FeF₅ [No. 87] | r2SCAN+U | net magnetic moment: 0.61 μB per atom
Rb₂Mn₂CrS₄ [No. 72] | r²SCAN | net magnetic moment: 0.00 μB per atom
Li₇Fe₂O₂Cl₉ [No. 71] | r²SCAN | net magnetic moment: 0.00 μB per atom
BaFe2O4 [P-62m] | r2SCAN+U | net magnetic moment: 0.00 μB per atom
LiMn₂(PO₄)₂ [No. 1] | r2SCAN+U | net magnetic moment: 0.69 μB per atom
Li₄Cr₂TcO₇ [No. 2] | r2SCAN+rVV10 | net magnetic moment: 0.00 μB per atom
rock salt LiH | GGA-PBEsol | net magnetic moment: 0.00 μB per atom
CsPbPS₄ [No. 19] | GGA-PBEsol | net magnetic moment: 0.00 μB per atom
LaTaO4 [P2/c] | r²SCAN | net magnetic moment: 0.00 μB per atom
CsLiCl₂ [No. 119] | r2SCAN+rVV10 | net magnetic moment: 0.00 μB per atom
Cs₄Au₂O [No. 12] | r²SCAN | net magnetic moment: 0.00 μB per atom
La₇Ni₃ [No. 186] | GGA-PBE | net magnetic moment: 0.00 μB per atom